Simulation summary

- Nb7Si (I4/mmm): PBEsol DOS within ~0.2 eV of E_F 1.048 states/eV per atom
- tetragonal V3Zn2 (I4/mmm, no. 139): BLYP DOS within ~0.2 eV of E_F 0.813 states/eV per atom
- orthorhombic Co3Ni7 (Amm2, no. 38), +1% strain applied along the [100] axis: r²SCAN DOS within ~0.2 eV of E_F 0.927 states/eV per atom, spin polarization near E_F -69.18 %, highest spin magnetic moment among all atomic sites 1.949 μ_B
- orthorhombic TaCu3Al (Cmcm, no. 63): SG4 DOS within ~0.2 eV of E_F 0.375 states/eV per atom
- tetragonal YPd5Se (P4/mmm, no. 123), in the unit cell of YPd5Te: BEEF-vdW DOS within ~0.2 eV of E_F 0.589 states/eV per atom
- rhombohedral ordered Hg0.6Zn0.4Te (R-3m, no. 166): r²SCAN (remark: doubtful: the k-mesh, or the interpolation on it, may be too coarse) DOS within ~0.2 eV of E_F 0.483 states/eV per atom
- CaIn (Pm-3m): PBEsol DOS within ~0.2 eV of E_F 0.484 states/eV per atom, ⟨v_F⟩ 8.797 10⁵ m/s, Voigt–Reuss–Hill shear modulus 20.93 GPa, VRH Young's modulus 53.07 GPa, single-crystal elastic constant C11 48.32 GPa, single-crystal elastic constant C12 32.98 GPa
- trigonal Sb2NaTe4 (P3m1, no. 156): LDA DOS within ~0.2 eV of E_F 0.433 states/eV per atom
- orthorhombic Mn5Ni (Amm2, no. 38), +2% strain applied along the [010] axis: PBEsol DOS within ~0.2 eV of E_F 1.302 states/eV per atom, total energy per atom referenced to zero strain 4.135 meV per atom, longitudinal stress in uniaxial tension (+) or compression (−) 6.206 GPa
- tetragonal Pb2Cd2SeTe3 (I4/mmm, no. 139): LDA DOS within ~0.2 eV of E_F 0.297 states/eV per atom
- hexagonal CaPdP (P63/mmc, no. 194): WC DOS within ~0.2 eV of E_F 0.599 states/eV per atom
- tetragonal Cu5AgSe (P4/mmm, no. 123): r²SCAN+rVV10 DOS within ~0.2 eV of E_F 0.365 states/eV per atom